Computed values

With PBEsol+DMFT, we obtain for Sr4RuFeO8 (#65) a largest lasting moment of a d shell in the paramagnet of 3.970 μB and a largest instantaneous moment of a d shell of 4.081 μB.